{"compound": "Mn(NH2)2F2", "space_group": "C2/m", "method": "r2SCAN+rVV10", "average Bader charge of Mn [e]": 1.96, "average Bader charge of N [e]": -1.21, "average Bader charge of H [e]": 0.46, "average Bader charge of F [e]": -0.68}
{"compound": "Sr8Ag2Au", "space_group": "C2/m", "method": "r2SCAN meta-GGA", "average Bader charge of Sr [e]": 0.94, "average Bader charge of Ag [e]": -2.39, "average Bader charge of Au [e]": -2.75}
{"compound": "Mg2Ga5Al2", "space_group": "P-1", "method": "r2SCAN meta-GGA", "average Bader charge of Mg [e]": 1.50, "average Bader charge of Ga [e]": -0.87, "average Bader charge of Al [e]": 0.68}
{"compound": "PrRh2P2", "space_group": "P4/nmm", "method": "r2SCAN meta-GGA", "average Bader charge of Pr [e]": 1.63, "average Bader charge of Rh [e]": -0.38, "average Bader charge of P [e]": -0.43}
{"compound": "Co2MnSe6", "space_group": "C2/m", "method": "r2SCAN+rVV10", "average Bader charge of Co [e]": 0.54, "average Bader charge of Mn [e]": 1.09, "average Bader charge of Se [e]": -0.36}
{"compound": "C10H14N3NaO5S", "space_group": "P-1", "method": "r2SCAN+rVV10", "average Bader charge of Na [e]": 0.88, "average Bader charge of C [e]": 0.42, "average Bader charge of O [e]": -1.26, "average Bader charge of N [e]": -1.01, "average Bader charge of H [e]": 0.31, "average Bader charge of S [e]": -0.16}
{"compound": "Co2NiPt", "space_group": "I-4m2", "method": "r2SCAN meta-GGA", "average Bader charge of Co [e]": 0.37, "average Bader charge of Ni [e]": 0.11, "average Bader charge of Pt [e]": -0.85}
{"compound": "Mn2WAl", "space_group": "P4/mmm", "method": "r2SCAN meta-GGA", "average Bader charge of Mn [e]": -0.29, "average Bader charge of W [e]": -0.46, "average Bader charge of Al [e]": 1.03}
{"compound": "MgZr(BO3)2", "space_group": "R-3", "method": "r2SCAN meta-GGA", "average Bader charge of Mg [e]": 1.78, "average Bader charge of Zr [e]": 2.77, "average Bader charge of B [e]": 2.42, "average Bader charge of O [e]": -1.57}
{"compound": "LiAgUTe3", "space_group": "Cmcm", "method": "r2SCAN+rVV10", "average Bader charge of Li [e]": 0.91, "average Bader charge of Ag [e]": -0.13, "average Bader charge of U [e]": 1.75, "average Bader charge of Te [e]": -0.84}
{"compound": "YRh3Sn2", "space_group": "P6/mmm", "method": "r2SCAN meta-GGA", "average Bader charge of Y [e]": 1.82, "average Bader charge of Rh [e]": -0.83, "average Bader charge of Sn [e]": 0.33}
{"compound": "Na3PuCl8", "space_group": "P2", "method": "r2SCAN+U", "average Bader charge of Na [e]": 0.89, "average Bader charge of Pu [e]": 2.30, "average Bader charge of Cl [e]": -0.62}